Simulation summary

monoclinic Ca₆Sc₁₅Th₂HfO₃₂ in Pm, no. 6, (0 0 1)-oriented surface
functional: DFT (r2SCAN)
surface energy: 1.04 J/m²

orthorhombic CoTe₃ in Pnnm, no. 58, (0 0 1)-oriented surface, no spin
functional: r²SCAN+rVV10
surface energy: 0.52 J/m²

CdIn2S4 in Imma, (101) surface
functional: DFT (r2SCAN)
remark: may be polar
surface energy: 0.74 J/m²

cubic Mg₁₇Ga₁₂ in I4̄3m, no. 217, (3 1 0)-oriented surface
functional: DFT (r2SCAN)
surface energy: 0.70 J/m²

orthorhombic HgZn₂Si₃As₆ in I2₁2₁2₁, no. 24, (3 1 0)-oriented surface
functional: DFT (r2SCAN)
surface energy: 0.67 J/m²

Sc3Ni7B2 in P63/mmc, (11-24) surface, no spin
functional: DFT (r2SCAN)
surface energy: 2.14 J/m²

trigonal SrMgPI in P3m1, no. 156, (112̄0)-oriented surface
functional: DFT (r2SCAN)
surface energy: 0.53 J/m²

orthorhombic W₂MoAu₂Si₅ in Pmmn, no. 59, (0 0 1)-oriented surface
functional: DFT (r2SCAN)
surface energy: 1.15 J/m²

W12Po2Se11S11 in P3, (0001) surface
functional: r²SCAN+D4
surface energy: 0.17 J/m²

cubic LiNiAl₂ in Fm3̄m, no. 225, (2 1 0)-oriented surface, no spin
functional: DFT (r2SCAN)
surface energy: 1.54 J/m²

MgSb2O6 in P42/mnm, (101) surface
functional: r²SCAN+rVV10
surface energy: 1.82 J/m²

YNi2 in P6/mmm, (0001) surface
functional: DFT (r2SCAN)
surface energy: 1.74 J/m²

triclinic ordered NiGe₀.₁₂₅Si₀.₈₇₅ in P1̄, no. 2, (1 1 2̄)-oriented surface, no spin
functional: DFT (r2SCAN)
surface energy: 1.83 J/m²

rock-salt YN in Fm3̄m, no. 225, (1 0 0)-oriented surface
functional: DFT (r2SCAN)
surface energy: 1.13 J/m²

monoclinic Mg₂Cd₂Te₃Se in C2, no. 5, (2 1 0)-oriented surface
functional: r²SCAN+rVV10
surface energy: 0.45 J/m²

rhombohedral TiNbO₃ in R3̄, no. 148, (112̄0)-oriented surface
functional: DFT (r2SCAN)
surface energy: 1.43 J/m²

cubic Mg₄Rh₇As₆ in Im3̄m, no. 229, (1 1 0)-oriented surface
functional: DFT (r2SCAN)
surface energy: 1.28 J/m²

LaB2C2 in P4/mbm, (001) surface
functional: DFT (r2SCAN)
surface energy: 1.50 J/m²

orthorhombic Nd₂Ni₂Sn in Immm, no. 71, (0 1 0)-oriented surface, no spin
functional: DFT (r2SCAN)
surface energy: 1.08 J/m²

rhombohedral Sc₄ZrN₄ in R3̄m, no. 166, (0001)-oriented surface
functional: DFT (r2SCAN)
surface energy: 1.63 J/m²

cubic ordered Mg₀.₇₅Cd₀.₂₅S in Pm3̄m, no. 221, (1 1 0)-oriented surface
functional: r²SCAN+rVV10
surface energy: 0.82 J/m²

tetragonal CuHg₂AlTe₄ in I4̄, no. 82, (1 0 3)-oriented surface
functional: r²SCAN+rVV10
surface energy: 0.45 J/m²

monoclinic TiV₂O₇ in C2/c, no. 15, (0 0 1)-oriented surface
functional: DFT (r2SCAN)
surface energy: 0.35 J/m²

monoclinic PdGa₂₀Sn₄O₄₀ in C2/m, no. 12, (2 0 1̄)-oriented surface
functional: DFT (r2SCAN)
surface energy: 0.82 J/m²

tetragonal Rh₂HfSn in I4/mmm, no. 139, (1 0 0)-oriented surface
functional: DFT (r2SCAN)
surface energy: 1.32 J/m²

hexagonal NdBe₂BN₃H in P6̄2c, no. 190, (0001)-oriented surface, another cut
functional: DFT (r2SCAN)
remark: may be polar
surface energy: 1.71 J/m²

CoRuSbTe3 in P21, (100) surface, no spin
functional: r²SCAN+rVV10
surface energy: 1.12 J/m²

triclinic Li₁₆Zn₈Al₁₆Se₃₇S₂ in P1, no. 1, (1 0 0)-oriented surface
functional: r²SCAN+rVV10
surface energy: 0.67 J/m²

orthorhombic PrOs₂ in Ama2, no. 40, (1 1 0)-oriented surface
functional: r²SCAN+rVV10
surface energy: 2.07 J/m²

tetragonal TaOBr₃ in P4₂/mnm, no. 136, (3 1 0)-oriented surface
functional: r²SCAN+rVV10
surface energy: 0.18 J/m²

trigonal Be₂₇PoS₂₆ in P3m1, no. 156, (011̄2)-oriented surface
functional: DFT (r2SCAN)
remark: may be polar
surface energy: 0.85 J/m²

monoclinic CoNiSi₂ in P2₁, no. 4, (1 0 1̄)-oriented surface, no spin
functional: DFT (PBEsol)
surface energy: 1.63 J/m²